Computed values

DFT (r2SCAN) run on D022 Al3Ti(112) / 7.3 Cl atoms per nm² / D022 Al3Ti(112) junction, stack order bottom → top, close-packed atomic rows parallel, both electrodes aligned (remark: an idealized interface) finished: electrons lost per unit area by the Cl (Bader analysis, negative if gained) = -5.6 e/nm²
DFT (r2SCAN) run on Fe3Al2Si4 (Cmcm), r2SCAN-relaxed structure, a < c < b finished: ballistic conductance per unit area across the (111) plane = 0.486 ×10¹⁵ S/m²